First-principles data

ordered Sn0.5Ge0.5Se1.25S0.75, two-dimensional crystal, under an in-plane biaxial strain of -1.2%
functional: PBEsol
remark: doubtful
electron affinity: 5.6 eV

CdBrI, two-dimensional crystal
functional: PBE0@PBE
remark: doubtful: the k-points may have missed a band edge, or a crossing of bands
electron affinity: 3.1 eV

BiSbSe3, two-dimensional crystal, under an in-plane biaxial strain of +4%
functional: r²SCAN
remark: doubtful
electron affinity: 5.5 eV

ScGe2SbS5, two-dimensional crystal
functional: AM05
remark: doubtful
electron affinity: 4.4 eV

WSeTe, two-dimensional crystal
functional: HSE06
remark: doubtful
electron affinity: 3.0 eV

Hg2In2O5 (mercury indium oxide), two-dimensional crystal
functional: PBE
electron affinity: 7.3 eV

MoS2 (molybdenum sulfide), two-dimensional crystal, +1.5% uniaxial strain along the shortest lattice vector
functional: PW91
remark: doubtful: the k-points may have missed a band edge, or a crossing of bands
electron affinity: 4.5 eV

WMoTe4, sheet, +0.75% uniaxial strain in its plane, at right angles to a shortest lattice vector
functional: HSE06@PBE
electron affinity: 3.2 eV

ordered In0.5Ga0.5Se, two-dimensional crystal, using the InGaS2 cell parameters
functional: HSE06@PBE
remark: doubtful
electron affinity: 3.4 eV

ordered W0.5Mo0.5STe, two-dimensional crystal, under an in-plane biaxial strain of +2%
functional: LDA
electron affinity: 4.4 eV

BiSbSe2Te, sheet
functional: PBEsol
electron affinity: 4.8 eV

Pb2SSe, sheet, +4% uniaxial strain along a shortest lattice vector, other dimensions held
functional: PBEsol
remark: doubtful
electron affinity: 3.4 eV

Ga4Te2SeS, sheet, -1.2% biaxial strain in its plane
functional: SCAN
remark: doubtful
electron affinity: 3.6 eV

HgPSe2S, two-dimensional crystal
functional: PW91
electron affinity: 4.5 eV

MoSe2 (molybdenum selenide), two-dimensional crystal, under an in-plane biaxial strain of -1%
functional: HSE06@PBE
electron affinity: 3.4 eV

ordered Ge0.5Sn0.5I2, two-dimensional crystal, under an in-plane biaxial strain of +0.75%
functional: HSE06+D3(BJ)
electron affinity: 3.9 eV